Simulation summary

When the (100) Ag5Cu3 surface (I4mm) (slab thickness = 7.9 Å) is calculated with GGA-PBEsol, the work function is 4.4 eV. When a (001) slab of Sr3Rh4Zn2 (slab thickness of about 8 Å, indexed in the ordered cell, Rh atoms nearest the surface replaced with Pt) is calculated with r²SCAN, the work function is 2.9 eV. We ran DFT-LDA on a neutral N vacancy (site 2 of 3) in Sc6N5 (C2/m) (33-atom cell) and found that its mean density of states in a window of roughly ±0.4 eV centred on EF is 0.317 states/eV per atom. When P substituting for N in AgH3NBr (P21/m) (1 in 12) is calculated with optB88-vdW (remark: doubtful: it includes the strain energy of another functional's geometry), the substitution energy E_sub is 1.4 eV. We ran HSE on the (010) surface of MgHgZnS3 (Imm2) (6.0 Å film) and found that its surface formation energy is 0.4 J/m^2. We ran HSE on the (100) PbSn4S5 surface (I4) (slab thickness = 4.6 Å) and found that its calculated lowest direct bandgap is 1.070 eV. We ran BEEF-vdW on Sc on the Au site in A15 Nb3Au (1 out of 8) (remark: doubtful: it includes the strain energy of another functional's geometry) and found that its substitution energy E_sub is 0.7 eV. When a neutral Si-on-B antisite defect in YFe2BSi (I4mm) (25-atom supercell, elemental reference states) is calculated with GGA-PBEsol (remark: doubtful: it relaxed to a cell whose proportions differ from the given one's by over 8%), the formation energy is -0.8 eV. We ran HSE12 on K2LaO6At (Fm-3m) and found that its calculated energy gap between occupied and unoccupied states is 3.035 eV. We ran DD-RSH-CAM on Hf on the Zn site in wurtzite zinc sulphide (P63mc) (1 out of 18) (remark: doubtful) and found that its net spin magnetic moment per cell is 2 μ_B. When Ca4HfPtO8 (P2/m) is calculated with DFT-LDA (remark: doubtful), the orientationally averaged effective hole mass (harmonic average) is 3.124 mₑ. We ran r²SCAN on the (001) cementite-type Cr3C surface (slab thickness = 11.2 Å) and found that its mean nearest-neighbour (NN) spacing is 2.000 Å, its slab thickness d between the centres of the outermost atoms is 9.686 Å and its shortest interatomic distance is 1.916 Å.